Computed values

## GaSbTe3, isolated sheet
LDA results
density of states within about 0.4 eV of the Fermi level: 0.324 states/eV per atom

## Co4SiGe3 (space group R3), Zn substituting for Co (next to 6 Co, 6 Ge and 1 Si), under +1% of biaxial strain in the (0001) plane ({111} on the underlying cubic axes), 25% Zn
PBE results
lattice constant a: 6.568 Å
lattice constant c: 8.199 Å
mean distance from the doped site to its 13 nearest neighbours: 2.683 Å
change in volume per atom: 4.513 %

## orthorhombic SeTe2Zn3 (space group Imm2), (100) surface plane, 6.3 Å film
MACE-MPA-0 (machine-learned potential) results
surface energy: 0.24 J/m²

## rhombohedral LiNaNb2O6 (space group R3), neutral niobium self-interstitial (Nb_i), 40-atom cell
LDA results
largest shift of a host atom: 2.114 Å

## 1T-HfS2 (space group P-3m1), sheet, 5 layers
LDA results
electron affinity: 5.55 eV

## MgZnBi4O12 (space group Pm)
PBEsol results
volume: 13.3 Å³ per atom

## monoclinic Al7As4P3 (space group C2)
PBE results
volume: 22.3 Å³ per atom

## HfTi2N3 (space group P-3m1), (10-10) surface, 5.4 Å film
PBE results
surface energy: 2.58 J/m²

## rhombohedral Al2CS (space group R3m), substitutional phosphorus impurity at the carbon site (PC), 1 in 7
PET-MAD-S 1.6+D3(BJ) (machine-learned potential) results
substitution energy: -1.14 eV

## ZrS2 (space group P21/c), neutral Zr interstitial, 24-atom cell
HSE03 results
theoretical widest gap near the Fermi level: 0.395 eV
theoretical gap between filled and empty levels: 0.000 eV
observed: undoped ZrS2 (phase not stated): band gap 1.68 eV (single crystal, 298 K, indirect, E perpendicular to c, optical transmission)

## hexagonal MoSeTe (space group P63mc)
PET-OMAD-S+D3(BJ) (machine-learned potential) results
remark: without LO-TO splitting
top optical phonon: 333 cm⁻¹

## tetragonal ordered InAs0.75P0.25 (space group P-42m), substitutional tin impurity at the phosphorus site (SnP), under +1.6% of biaxial strain in the (001) plane, 1 in 4
PBE results
lattice constant a: 6.231 Å
lattice constant c: 6.115 Å
mean distance from the doped site to its 4 nearest neighbours: 2.803 Å
change in volume per atom: 1.534 %